Crystal	System	Theory	Remark	Electronic adsorption energy ΔE_ads, exothermic negative [eV]
adsorbed SiCl4 on clean IrO2(110)	molecularly adsorbed at 0.83 per nm²	r²SCAN+rVV10	this method missed its lab check; the thin slab distorts; at best metastable, as a reacted form is lower in r2SCAN+rVV10	-1.77